DFT results

1. HfO2/SiO2 on Si(001), Si atom (bonded to 1 O at 1.65 Å and 3 Si at 2.37 to 2.49 Å; 1.3 Å from the defect's centre; 0.4 Å into the Si from the Si/SiO2 interface at the channel's upper face) at an O vacancy (charge 0; 0.1 Å into the amorphous SiO2 from the Si/SiO2 interface at the channel's upper face) in a stack: HSE06 (remark: one small model of the interface) ground-state IAO charge of Si 0.56 e
2. SiO2 on (1-100) 4H-SiC, Si atom (bonded to 2 O at 1.66 to 1.73 Å and 1 C at 1.99 Å; 2.7 Å from the defect's centre; 1.4 Å into the amorphous SiO2 from the interface) at interstitial C (charge -1; spin moment 1 μB; 0.9 Å into the 4H-SiC from the interface) in a stack: HSE06 (remark: one small model of the interface; includes a wider rearrangement of the stack; atoms move off their sites) ground-state IAO charge of Si 0.72 e